DFT-HSE06 gives NaLi2TiCl6 [P1] a sizes of the largest moments within atomic spheres (Ti) of 0.83 μB.
DFT-HSE06 gives Ba3FeRu2O9 [P63mc] a sizes of the largest moments within atomic spheres (Fe) of 3.91 μB, a sizes of the largest moments within atomic spheres (Ru) of 1.47 μB and a sizes of the largest moments within atomic spheres (O) of 0.23 μB.